rev-vdW-DF2 gives the surface reaction SiH₂F(a) → SiH₂(a) + F(a) on the Si termination of HfSi(210) (unit cell axes b < c < a) (remark: this method missed its lab check) an intrinsic activation energy of the surface step, from the adsorbed reactant of 0.29 eV. B3LYP-D4/C-PCM predicts that the first intermediate in the aqueous cleavage of the Hf-O bond of Hf(OH)3-OHf(OH)3 (a cluster model of HfO2) by HF (1 further explicit water, etchant at 1 mol/L, a path on which the metal first binds the new group; at this point: with the bond whole and a new group other than water on the metal) has a distance between the central Hf and the leaving O of 2.035 Å, a new-bond length d(Hf–F) of 2.028 Å and a ∠(new ligand–central atom–leaving group) of 157 deg. PBEsol ΔSCF on HSE06 geometries gives a Si atom (bonded to 3 O at 1.65 to 1.68 Å and 1 Si at 2.38 Å; 1.3 Å from the defect's centre; 1.5 Å into the amorphous SiO2 from the interface) at an O vacancy (charge -1; spin moment 1 μB; 0.4 Å into the amorphous SiO2 from the interface) in a stack of SiO₂ with an underlying Si₃N₄ layer (remark: atoms' shifts narrowly missed their lab check; one small model of the interface; the mean of any spin-split line; the carrier is trapped on other atoms nearby; the frozen core made Si's shifts 12% too large in test molecules; includes this model's interface dipole) a Si 2p binding energy shift relative to the average inside the defect-free amorphous Si₃N₄ of 0.32 eV. r2SCAN gives Hf₀.₅Zr₀.₅O₂:(Y,V) in the polar Pca2₁ phase, on 9.38% and 9.38% of cation sites respectively (stress-free, one quasi-random Hf13Zr13Y3V3O64 cell, uniform polarization reversal with oxygen crossing the cation planes, through Pbcm) (remark: not checked against measurements; the polar phase is strongly distorted) a transition-state energy for polarization switching, relative to the initial polar state of 127.6 meV per formula unit, an E_reversed − E_initial (dopants fixed in place) of 13.9 meV per formula unit and a ½ΔP on switching, c-axis component of 84.2 μC cm⁻².